formula, space group, system, theory, result
HfS3, -, sheet, DFT-HSE06, ionisation energy 6.49 eV
LiGaTe2, R-3m, -, DFT-PBEsol, volume per atom 23.9 Å³/atom
WMo3S6Se2, Cm, pressurized to 4 GPa, PBE+D3(BJ), volume per atom 16.9 Å³/atom
SrCuHfO4, I4mm, -, AM05, E_f -2.44 eV per atom
Cu2ScAlO4, P-3m1, -, DFT-PBE, bulk modulus K 147 GPa
TaAs2, C2/m, (010) in-plane biaxial strain of +0.8%, PET-OMAD-S+D3(BJ) (machine-learned potential), volume per atom 17.2 Å³/atom
Ta3Mo3Ga2C4, P3m1, -, DFT-PBEsol, theoretical bandgap 0.00 eV
InAlAs2, P3m1, -, DFT-r2SCAN, E_f -0.48 eV per atom